## amorphous Si3N4 with 4.3 NH2 and 4.3 NH per nm², reaction [C7H5O2]* + HfCl4 → Cl* + [C7H5O2]HfCl3 at a full inhibitor layer of benzoic acid (bound by PhCOOH + NH2* → C7H5O2* + NH3; 4.3 per nm²), less one molecule per cell,, 1.16 nm² cell, gas at 10 Pa
transition-state theory on rev-vdW-DF2//r2SCAN+rVV10 results
remark: not checked against measurements; its edge-sharing tetrahedra may be unusually reactive; one patch of a glass that a learned potential made; the slab has a lower form; with estimated vibrations
base-10 logarithm of the per-site net rate in s⁻¹ at 150 °C, assuming no competing reactions: -18.8
base-10 logarithm of the per-site net rate in s⁻¹ at 250 °C, assuming no competing reactions: -15.6
base-10 logarithm of the per-site net rate in s⁻¹ at 350 °C, assuming no competing reactions: -13.4

## amorphous HfO2 with 6.7 OH per nm², reaction O-H* + AlMe3 → O-AlMe2* + CH4 (AlMe3 = trimethylaluminium), 1.19 nm² cell, gas at 10 Pa
transition-state theory on HSE06-D3(BJ)//r2SCAN+rVV10 results
remark: not checked against measurements; one patch of a glass that a learned potential made
Arrhenius desorption energy E_des of the gaseous product, T = 250 °C: 0.16 eV
log10 k in s⁻¹ for the product desorption step at 250 °C: 11.2

## orthorhombic ZrSi2 in Cmcm, #63
GGA-PBEsol results
remark: not checked against measurements
areal ballistic conductance for transport normal to the (001) plane: 0.364 ×10¹⁵ S/m²
areal ballistic conductance for transport normal to the (100) plane: 0.318 ×10¹⁵ S/m²
areal ballistic conductance for transport normal to the (010) plane: 0.213 ×10¹⁵ S/m²
areal ballistic conductance for transport normal to the (110) plane: 0.314 ×10¹⁵ S/m²
areal ballistic conductance for transport normal to the (101) plane: 0.338 ×10¹⁵ S/m²
areal ballistic conductance for transport normal to the (011) plane: 0.359 ×10¹⁵ S/m²

## bare Ru(0001), reaction Ru(cymene)(chd) → C16H21Ru* + H* (by C-H scission; Ru(cymene)(chd) = (1,3-cyclohexadiene)(p-cymene)ruthenium), 1.01 nm² cell
RPBE//r2SCAN+rVV10 results
remark: r2SCAN+rVV10 missed its lab check on barriers; a higher saddle may lie on the way; crowded by its periodic images; the adsorbed molecule has a nearly broken bond
activation barrier from the adsorbed state: 0.73 eV

## bare W(110), MoCl5 adsorbed on a full inhibitor layer of 1-hexyne (bound by BuCCH → C6H9* + ½ H2; 5.4 per nm²), 1.48 nm² cell, gas at 10 Pa
transition-state theory on optB88-vdW//r2SCAN+rVV10 results
remark: not checked against measurements; the adsorbed precursor is ionized, so this holds only at about one per cell; with estimated vibrations
log10 of the fractional coverage of physisorbed or chemisorbed intact molecules in equilibrium with the gas at 400 °C, not counting reactions: -4.8

## rearranged OH-bearing amorphous Al2O3 slab with 3.6 Cl atoms per nm² in place of OH, simulation cell with a 1.11 nm² cross-section parallel to the surface
r2SCAN+rVV10 results
remark: a rebuilt layer, which a real surface needn't reach; one patch of a glass that a learned potential made
Q_Bader (mean) of added Cl bound to 1 Al: -0.83 e
average Cl–Al distance for added Cl with 1 bonded Al neighbours: 2.136 angstrom

## wurtzite-type Al0.67Sc0.33N(0001) capacitor with N-terminated ZrN(111) electrodes at zero bias, ordered-alloy slab of 8 cation planes, minority cations forming zigzag chains, NaCl-structure ZrN strained to fit the slab, abrupt single-domain approximation, interface where the polarization points out of the slab
r2SCAN+rVV10 results
remark: not checked against measurements; an electrode reconstructed
areal density of contacts between aluminum in the film and nitrogen in the electrode: 7.2 per nm²
smallest interatomic separation between film-side Al and electrode-side N: 1.92 angstrom
average contact length d_avg from aluminum in the film to nitrogen in the electrode: 1.92 angstrom
areal density of contacts between scandium in the film and nitrogen in the electrode: 3.6 per nm²
smallest interatomic separation between film-side Sc and electrode-side N: 2.13 angstrom
average contact length d_avg from scandium in the film to nitrogen in the electrode: 2.13 angstrom

## deposition of solid Mo from gaseous MoO2Cl2 and CH3OH by MoO2Cl2 + 3 CH3OH → Mo + 3 HCHO + 2 HCl + 2 H2O, with all other species gaseous
CCSD(T) with measured sublimation enthalpies results
ΔH_298K for the reaction: 2.19 eV

## reaction CoCp(CO)* → Co(Cp)* + CO* on Co(0001)
optB88-vdW//rev-vdW-DF2 results
remark: the same calculation in rev-vdW-DF2 missed its lab check; the saddle has no imaginary mode on a rigid slab; the barrier may be far too high, as the path may not begin at the reactant's lowest pose; an earlier saddle may be higher
activation energy from the adsorbed reactant: 0.88 eV

## HCl adsorption on GaN(0001) with F coverage of three quarters relative to the top Ga atoms, coverage 0.95 per nm², reacted: split into Cl (on Ga) and H (on F), 1 Cl-H bond opened
HSE06-D3//r2SCAN+rVV10 results
remark: not checked against measurements; the slab has an unscreened polarization field; other products may be lower
energy of reactive adsorption from the gas phase, negative for exothermic adsorption: -1.51 eV

## gas-phase DEA reaction e⁻ + RhH → Rh + H⁻
B2GP-PLYP-D3(BJ)//ωB97X-D3(BJ) results
remark: not checked against measurements; a ground state's spin is unsure; an atom's spin-orbit lowering may be too small
thermochemical threshold at 0 K: 2.25 eV

## 3-atom Ru cluster on the Ir(111) surface, most favorable adsorption geometry found, cluster unreacted with the surface
r2SCAN+rVV10 results
remark: this method missed its lab check; its magnetic state differs between methods
island binding energy per atom with respect to well-separated adatoms (> 0 if bound): 0.42 eV
dissociation energy for loss of one atom as an isolated adatom: 0.95 eV
energy per atom relative to the bulk metal: 1.30 eV
per-atom atomisation energy of the adsorbed cluster into gas-phase atoms, leaving the clean slab: 5.37 eV